* clean TiN(100) surface, reaction Mo(MeCp)(CO)2(NO) → O* + C8H7MoNO2* (Mo(MeCp)(CO)2(NO) = dicarbonyl(methylcyclopentadienyl)(nitrosyl)molybdenum) at a full inhibitor layer of acetylacetone (enol) (bound by Hacac → C5H7O2* + ½ H2; 3.4 per nm²), less one molecule per cell,, A = 1.78 nm², P = 10 Pa: transition-state theory on r²SCAN+rVV10 (remark: not checked against measurements; from a constrained structure, not a true saddle; the rate leaves out the wait in a deeper state, so may be far too fast; the top may be a constrained point on the way into the layer; with estimated vibrations) Arrhenius activation energy of the reaction from the adsorbed state at 250 °C 0.38 eV
* Si-CH3-terminated amorphous SiO2 (4.1 groups per nm²), reaction Hf(NEtMe)4 → Hf(NEtMe)3* + NEtMe* (opening one of the surface's Si-O bonds; Hf(NEtMe)4 = tetrakis(ethylmethylamido)hafnium), A = 1.45 nm², P = 10 Pa: transition-state theory on optB88-vdW//r²SCAN+rVV10 (remark: r2SCAN+rVV10 missed its lab check on sticking probabilities; a lower path may exist; may include the release of crowding strain; one patch of a glass that a learned potential made; the saddle covers only part of the step; the slab may have a lower form) Arrhenius activation energy of the reaction from the adsorbed state at 250 °C 1.79 eV, log10 of the rate constant from the adsorbed state in s⁻¹ at 250 °C -10.1, log10(k_−1/s⁻¹) for the reverse step at 250 °C -4.5, log10 of the reactive sticking probability at 250 °C -18.6
* amorphous HfO2 with 6.7 OH/nm², reaction C4H11O3Si* + H2O → Si(nBu)(OH)3 + OH* at a full inhibitor layer of butyltrihydroxysilane (bound by Si(nBu)(OH)3 + OH* → SiC4H11O3* + H2O; 4.2 per nm²), in-plane cell area 1.19 nm²: r²SCAN+rVV10 (remark: this method missed its lab check on layers' densities and losses; a higher saddle may lie on the way; a lower path may exist; one patch of a glass that a learned potential made; the reference surface relaxed to a lower form) activation barrier relative to the adsorbed state 1.10 eV, E_TS relative to the separated reactants 0.22 eV
* clean ruthenium (0001) surface, tetrakis(dimethylamido)hafnium adsorbed on a full inhibitor layer of phenol (bound by phenol → C6H5O* + ½ H2; 2.5 per nm²), less one molecule per cell,, in-plane cell area 1.57 nm²: transition-state theory on optB88-vdW//r²SCAN+rVV10 (remark: not checked against measurements; with estimated vibrations) Arrhenius activation energy for molecular desorption (250 °C) 1.09 eV, log10(k_des/s⁻¹) for molecular desorption at 150 °C 6.1, log10(k_des/s⁻¹) for molecular desorption at 250 °C 8.6, log10(k_des/s⁻¹) for molecular desorption at 350 °C 10.3
* clean molybdenum (110) surface, MoF6 adsorbed on a full inhibitor layer of aniline (bound by aniline → C6H6N* + ½ H2; 2.6 per nm²), A = 1.54 nm², P = 10 Pa: transition-state theory on r²SCAN+rVV10 (remark: not checked against measurements; each molecule is taken to wait as the bound ion; the adsorbed precursor is ionized, so this holds only at about one per cell; with estimated vibrations) log10(θ) at adsorption-desorption equilibrium for the intact molecule, 400 °C, reactions ignored 0.0
* amorphous Al2O3 with 7.2 OH/nm², bis(acetylacetonato)dioxomolybdenum adsorbed on a full inhibitor layer of bis(dimethylamino)dimethylsilane (bound by SiMe2(NMe2)2 + H* → SiC4H12N* + C2H7N; 1.8 per nm²), less one molecule per cell,, A = 1.11 nm², P = 10 Pa: transition-state theory on HSE06-D3(BJ)//r²SCAN+rVV10 (remark: not checked against measurements; crowded by its periodic images; one patch of a glass that a learned potential made; the slab has a lower form; with estimated vibrations) log10(θ) at adsorption-desorption equilibrium for the intact molecule, 250 °C, reactions ignored 0.0
* clean tungsten (110) surface, reaction Hf(MeCp)2Me2 → Hf(MeCp)Me2* + MeCp* (Hf(MeCp)2Me2 = dimethylbis(methylcyclopentadienyl)hafnium) at a full inhibitor layer of acetic acid (bound by AcOH → C2H3O2* + ½ H2; 7.4 per nm²), less one molecule per cell,, in-plane cell area 1.48 nm²: r²SCAN+rVV10 (remark: not checked against measurements; a surface atom is drawn up, over an unknown barrier; from a constrained structure, not a true saddle; the inhibitors move aside, over an unknown barrier) E_TS relative to the separated reactants 6.39 eV
* clean copper (111) surface, reaction Ru(acac)3 → C15H20O6Ru* + H* (by C-H scission; Ru(acac)3 = tris(acetylacetonato)ruthenium), in-plane cell area 1.48 nm²: RPBE//r²SCAN+rVV10 (remark: r2SCAN+rVV10 missed its lab check on barriers; a lower, reacted state exists) activation barrier relative to the adsorbed state 0.97 eV
* Ru(0001) surface covered by disordered RuO2 with 3.8 OH/nm² (Ru native-oxide model), reaction C2H3O2* → CH3* + CO2 at a full inhibitor layer of acetic acid (bound by AcOH + OH* → C2H3O2* + H2O; 3.8 per nm²), in-plane cell area 1.57 nm²: transition-state theory on r²SCAN+rVV10 (remark: this method missed its lab check on layers' densities and losses; one patch of a glass that a learned potential made) k_B T² d ln k_des/dT for the gaseous product at 250 °C 0.62 eV, log10 of the attempt frequency for desorption of the volatile product in s⁻¹ at 250 °C 15.3, log10[k_des(product) (s⁻¹)] at 250 °C 9.3
* OH-terminated a-MoO3 (4.1 OH/nm²) as a model for molybdenum native oxide, reaction O-H* + MoO2Cl2 → O-MoO2Cl* + HCl at a full inhibitor layer of ethanol (bound by EtOH + OH* → C2H5O* + H2O; 3.4 per nm²), less one molecule per cell,, A = 1.46 nm², P = 10 Pa: transition-state theory on HSE06-D3(BJ)//r²SCAN+rVV10 (remark: not checked against measurements; from a constrained structure, not a true saddle; one patch of a glass that a learned potential made; with estimated vibrations) log10 of the rate constant from the adsorbed state in s⁻¹ at 400 °C 7.0
* clean cobalt (0001) surface, reaction C5H14NSi* + H2O → SiMe3(NMe2) + OH* at a full inhibitor layer of (dimethylamino)trimethylsilane (bound by SiMe3(NMe2) → SiC5H14N* + ½ H2; 2.0 per nm²), A = 1.47 nm², P = 10 Pa: transition-state theory on r²SCAN+rVV10 (remark: this method missed its lab check on layers' densities and losses) log10[k_des(product) (s⁻¹)] at 250 °C 10.0, log10 of the reactive sticking probability at 250 °C -5.9
* Co native oxide surface model: wurtzite CoO(0001), 5.7 OH/nm², all bridging, HfCl4 adsorbed on a full inhibitor layer of butylphosphonic acid (bound by BuPO3H2 → PC4H10O3* + H*; 2.8 per nm²), less one molecule per cell,, in-plane cell area 1.40 nm²: transition-state theory on optB88-vdW//r²SCAN+rVV10 (remark: not checked against measurements; this method nearly closes the oxide's gap; with estimated vibrations) Arrhenius activation energy for molecular desorption (250 °C) 2.93 eV, log10(k_des/s⁻¹) for molecular desorption at 150 °C -17.0, log10(k_des/s⁻¹) for molecular desorption at 250 °C -10.3, log10(k_des/s⁻¹) for molecular desorption at 350 °C -5.8
* amorphous InGaZnO4 with 6.9 OH/nm², reaction HfCp(NMe2)3 → Hf(C5H5)(NMe2)2* + NMe2* (with further changes of bonds; HfCp(NMe2)3 = (cyclopentadienyl)tris(dimethylamido)hafnium), A = 1.16 nm², P = 10 Pa: transition-state theory on ωB97M-V//r²SCAN+rVV10 (remark: r2SCAN+rVV10 missed its lab check on sticking probabilities; a lower path may exist; crowded by its periodic images; one patch of a glass that a learned potential made; the slab has a lower form; with estimated vibrations) log10 of the rate constant from the adsorbed state in s⁻¹ at 250 °C -0.1
* hydroxylated hexagonal La2O3(0001) (10.0 OH/nm²), reaction MoCl5 → MoCl4* + Cl* at a full inhibitor layer of aniline (bound by aniline + OH* → C6H6N* + H2O; 3.3 per nm²), in-plane cell area 1.20 nm²: rev-vdW-DF2//r²SCAN+rVV10 (remark: not checked against measurements; a surface atom is drawn up, over an unknown barrier; other bonds change too; the inhibitors move aside, over an unknown barrier; the slab has a lower form; the surface has many forms, and lower ones may exist) ΔE_rxn (separated reactants → adsorbed products) -0.53 eV
* bare cubic-phase TaN(100) with a distortion, MoO2Cl2 adsorbed on a full inhibitor layer of pyridine (bound by pyridine → C5H4N* + ½ H2; 5.2 per nm²), less one molecule per cell,, in-plane cell area 1.54 nm²: r²SCAN+rVV10 (remark: the ideal slab's distortion is peculiar to this cell) minimum Cl(molecule)–Ta(surface) distance 2.50 angstrom, nearest-neighbour distance from the molecule's Mo to inhibitor C 2.17 angstrom, minimum O(molecule)–Ta(surface) distance 1.83 angstrom, Mo height of the precursor above the pristine layer's top heavy atom -0.7 angstrom, net Bader charge of the adsorbed molecule -1.07 e
* Si(110) slab with one H adsorbed on each Si atom of the top layer, reaction Si-H* + Ge2H6 → Si-GeH3* + GeH4, A = 1.25 nm², P = 10 Pa: transition-state theory on r²SCAN+rVV10 (remark: this method missed its lab check on sticking probabilities; a lower path may exist; an upper limit; with estimated vibrations) log10(r_net / s⁻¹) per site at 150 °C, competing reactions neglected -25.9, log10(r_net / s⁻¹) per site at 250 °C, competing reactions neglected -20.8, log10(r_net / s⁻¹) per site at 350 °C, competing reactions neglected -17.3, log10(r_net / s⁻¹) per site at 450 °C, competing reactions neglected -14.8